Calculated properties

## SrPbAsBr (space group Pmm2)
GLLB-SC results
hole effective mass mh* harmonically averaged over directions: 0.953 m₀

## vacancy-ordered double perovskite cesium tellurium chloride, +2% biaxial strain in the (001) plane
GLLB-SC results
remark: doubtful
hole effective mass mh* harmonically averaged over directions: 2.563 m₀